* inverse Heusler CoMn2Ge, Sb dopant on a Ge site (SbGe), substituted fraction x = 1/8: MS1 (remark: doubtful) DOS near EF (about ±0.4 eV) 0.440 states/eV per atom, spin polarization ratio near the Fermi energy 93.93 %, total magnetization of the cell 25 Bohr magnetons, max. atomic spin moment ms 3.104 Bohr magnetons
* WTa4Te10 in Cm, Bi dopant on a Te site (BiTe) (site 5 of 10), substituted fraction x = 1/30: SG4 DOS near EF (about ±0.4 eV) 0.618 states/eV per atom
* Ta8VN9 in Cc, middle pair: SG4 DOS near EF (about ±0.4 eV) 0.079 states/eV per atom
* AlFeSi in I4mm, Ni dopant on an Al site (NiAl), substituted fraction x = 1/9: HSE06 DOS near EF (about ±0.4 eV) 0.081 states/eV per atom, spin polarization ratio near the Fermi energy 61.09 %, total magnetization of the cell 8 Bohr magnetons, max. atomic spin moment ms 1.381 Bohr magnetons
* CrCa3N3 in Cmcm: r2SCAN DOS near EF (about ±0.4 eV) 0.134 states/eV per atom, spin polarization ratio near the Fermi energy 64.41 %, max. atomic spin moment ms 0.779 Bohr magnetons
* Ga4Ni3IrY2 in P-4m2, neutral vacant Ga site (VGa) (site 1 of 3), supercell of 30 atoms: LDA DOS near EF (about ±0.4 eV) 0.595 states/eV per atom
* GaIr2Y5 in Fmmm, La dopant on an Y site (LaY) (3-fold site), substituted fraction x = 1/20: r2SCAN DOS near EF (about ±0.4 eV) 0.886 states/eV per atom
* Zr2Cu2GeSiP2 in P-4m2, Ta substituting for Zr, 1 in 8: HSE06 DOS near EF (about ±0.4 eV) 0.175 states/eV per atom
* NiPt6W in P4/mmm: MS0 DOS near EF (about ±0.4 eV) 0.716 states/eV per atom
* Cu5Pd5Y2 in Pmmm, Pt dopant on a Pd site (PtPd) (next to 4 Cu, 5 Pd and 3 Y), substituted fraction x = 1/10: PBEsol DOS near EF (about ±0.4 eV) 0.336 states/eV per atom
* Pt3Fe in I4/mmm, neutral vacant Fe site (VFe), supercell of 32 atoms: PBEsol DOS near EF (about ±0.4 eV) 1.116 states/eV per atom, spin polarization ratio near the Fermi energy -11.15 %, total magnetization of the cell 25.87 Bohr magnetons, max. atomic spin moment ms 3.079 Bohr magnetons
* PtCoW2 in I4/mmm, neutral Co on the W site (CoW), supercell of 36 atoms: r2SCAN DOS near EF (about ±0.4 eV) 0.628 states/eV per atom, spin polarization ratio near the Fermi energy 15.43 %, total magnetization of the cell 9.342 Bohr magnetons, max. atomic spin moment ms 1.835 Bohr magnetons
* GaZn3Ca2Ge4 in P-4m2, neutral interstitial C atom (C_i), supercell of 30 atoms: r2SCAN DOS near EF (about ±0.4 eV) 0.213 states/eV per atom
* Sn2Si5C6Ge in P1: r²SCAN+D3(BJ) DOS near EF (about ±0.4 eV) 0.091 states/eV per atom
* Sn3In12Mg in P4/mmm, neutral vacant In site (VIn) (site 1 of 5), supercell of 32 atoms: PBEsol DOS near EF (about ±0.4 eV) 0.438 states/eV per atom
* HfU3N4 in Pm-3m: LDA (VWN) DOS near EF (about ±0.4 eV) 1.473 states/eV per atom, spin polarization ratio near the Fermi energy 19.03 %, max. atomic spin moment ms 0.489 Bohr magnetons
* Sr2Ir3PtGa4 in P-4m2, neutral Pt-on-Ga antisite (site 1 of 3), 30-atom cell: r²SCAN+D3(BJ) DOS near EF (about ±0.4 eV) 0.374 states/eV per atom
* RuLaNAs in P4/nmm, neutral native La interstitial (La_i), supercell of 32 atoms: r2SCAN DOS near EF (about ±0.4 eV) 0.276 states/eV per atom
* Fe3Si in Fm-3m, Pd substituting for Fe (next to 8 Fe), 4.17% Pd: LDA DOS near EF (about ±0.4 eV) 1.040 states/eV per atom, spin polarization ratio near the Fermi energy 21.88 %, total magnetization of the cell 32.55 Bohr magnetons, max. atomic spin moment ms 2.357 Bohr magnetons
* Nb3As2P in Imm2: HSE06 DOS near EF (about ±0.4 eV) 0.169 states/eV per atom
* rock-salt ScS in Fm-3m, Mg substituting for Sc, 1 in 16: r2SCAN DOS near EF (about ±0.4 eV) 0.476 states/eV per atom
* Ge4Si11C in Cm, neutral Si vacancy (site 7 of 11), 32-atom cell: PBEsol DOS near EF (about ±0.4 eV) 0.176 states/eV per atom
* MnZr6Si2 in P-62m, Bi dopant on a Si site (BiSi), 25% Bi doping: LDA DOS near EF (about ±0.4 eV) 1.074 states/eV per atom
* In2CrSe4 in Imma: r2SCAN DOS near EF (about ±0.4 eV) 0.290 states/eV per atom, spin polarization ratio near the Fermi energy 44.07 %, max. atomic spin moment ms 3.524 Bohr magnetons